am-InGaZnO₄, H atom (of a hydroxyl; nearest O at 0.981 and 1.90 Å; its O has In at 2.14 Å (which has 6 O), Zn at 2.21 Å (6 O)) at interstitial H (charge +1; as a hydroxyl; nearest metals Zn at 2.5 Å, Zn at 2.5 Å, In at 2.6 Å, In at 2.8 Å and In at 3.1 Å) | LAK on r²SCAN geometries (remark: such values missed their lab check, which had only other elements; a learned potential made the glass; includes a lasting rearrangement of the glass) | quadrupole coupling C_Q of ²H: 0.245 MHz | field-gradient asymmetry η: 0.09
amorphous Ga-Zn mixed oxide with a molar Ga-to-Zn ratio of 5:1, H atom (neighbours Ga at 1.55 Å (which has 3 O), Ga at 2.04 Å (4 O); nearest O at 2.40 and 2.53 Å) at interstitial H (charge -1; as H on metal; nearest metals Ga at 1.5 Å, Ga at 2.0 Å, Ga at 3.2 Å, Zn at 3.3 Å and Ga at 3.6 Å) | r2SCAN meta-GGA (remark: such values missed their lab check, which had only other elements; a learned potential made the glass; usually not the lowest form at this charge; includes a lasting rearrangement of the glass) | quadrupole coupling C_Q of ²H: 0.080 MHz | field-gradient asymmetry η: 0.24
amorphous mixed oxide of indium, gallium and zinc in the atomic proportions 1:1:2, H atom (neighbours Zn at 1.61 Å (which has 3 O), Ga at 1.73 Å (4 O); nearest O at 2.61 and 2.68 Å) at an O vacancy holding one H (charge -1; as H on metal; the missing O was bonded to 1 In, 1 Ga and 2 Zn; nearest metals Zn at 2.1 Å, In at 2.3 Å, Zn at 2.3 Å, Ga at 2.5 Å and Ga at 3.4 Å) | HSE06 on r²SCAN geometries (remark: such values missed their lab check, which had only other elements; a learned potential made the glass; metals trap two of the electrons, and in HSE06 such forms are almost never as stable as charge +1; includes a lasting rearrangement of the glass) | quadrupole coupling C_Q of ²H: 0.082 MHz | field-gradient asymmetry η: 0.27